Crystal & Space group & Case & Theory & Remark & Result \\
\hline
ordered W$_{0.5}$Mo$_{0.5}$Te$_{2}$ & R3m & - & DFT (r2SCAN) & doubtful: it includes the strain energy of another functional's geometry & formation energy -0.2 eV per atom \\
K$_{2}$TlAsBr$_{6}$ & R3 & - & DFT-PBEsol & - & elastic Debye temperature 122.3 K \\
PbSi$_{2}$CGe$_{2}$ & Imm2 & lattice parameters set to SnSi$_{2}$CGe$_{2}$ values & DFT (r2SCAN) & without LO-TO splitting & highest zone-center phonon 511 cm⁻¹ \\
Mg$_{2}$Pb$_{3}$S$_{5}$ & R$\bar{3}$m & - & DFT (r2SCAN) & without LO-TO splitting & highest zone-center phonon 324 cm⁻¹ \\
TaRu3Ge2 & P4/mmm & +1.6% uniaxial strain along [001] & DFT (r2SCAN) & - & density of states within about 0.2 eV of the Fermi level 0.583 states/eV per atom; uniaxial stress, positive in tension 3.338 GPa \\
SrAu$_{2}$GaSn & Imm2 & - & DFT (r2SCAN) & without LO-TO splitting & highest zone-center phonon 208 cm⁻¹ \\
In2Ga2As3Sb & P3m1 & at 2 GPa & DFT-PBEsol & - & lowest optical phonon at the zone centre (negative if imaginary) 23.84 cm⁻¹ \\
In$_{3}$AuSb$_{4}$ & I$\bar{4}$2m & - & SCAN & - & density of states within about 0.2 eV of the Fermi level 0.491 states/eV per atom \\